DFT results

Calculations on an O atom (bonded to 4 Zn; 3.18 Å from the defect) at an O vacancy (charge 0; the missing O was bonded to 2 Ga and 1 Zn; nearest metals Ga at 1.6 Å, Ga at 1.6 Å, Zn at 2.4 Å, Zn at 3.2 Å and Zn at 3.6 Å) in amorphous indium gallium zinc oxide with an atomic ratio of In:Ga:Zn = 1:1:2 with LAK on r²SCAN geometries (remark: such values missed their lab check; a learned potential made the glass) yield a quadrupole coupling C_Q of ¹⁷O of -2.50 MHz.
Calculations on the reaction CH3C(O)2CHC(CH)O* + O* → CH3C(O)2CC(CH)O* + OH* on Ru(10-15) with harmonic transition-state theory on rev-vdW-DF2 (remark: this method missed its lab check on barriers) yield a log10 of the forward rate constant in s⁻¹ (200 °C, per site at unit coverages) of -4.5, a log10 of the forward rate constant in s⁻¹ (300 °C, per site at unit coverages) of -1.4, a log10 of the forward rate constant in s⁻¹ (400 °C, per site at unit coverages) of 0.7 and a log10 of the backward rate constant in s⁻¹ (300 °C, per site at unit coverages) of -1.2.
Calculations on interstitial tungsten (Wᵢ) diffusion in monoclinic zirconia [P2₁/c] (path: the lowest for long-range travel along one line, charge +2) with DFT (PBEsol) (remark: a rival form or path lies close; not checked against measurements) yield a lowest principal value of the saddle's elastic dipole less the ground state's orientation average (positive if it expands the crystal) of 0.2 eV, a middle principal value of the saddle's elastic dipole less the ground state's orientation average (positive if it expands the crystal) of 11.1 eV and a highest principal value of the saddle's elastic dipole less the ground state's orientation average (positive if it expands the crystal) of 14.3 eV.
With r²SCAN+rVV10, we obtain for wz-Al₀.₆₇Sc₀.₃₃N:Zn,Hf with 2.08% Zn and 2.08% Hf as percentages of all cation sites (fully relaxed, single Al₃₀Sc₁₆HfZnN₄₈ SQS, single domain) (remark: this method missed its lab check) a piezoelectric constant d33 of 24.8 pm/V, a piezoelectric constant d31 of -8.9 pm/V, a piezoelectric constant d15 of -2.4 pm/V and a piezoelectric constant d33,f of a clamped film (along c) of 13.02 pm/V.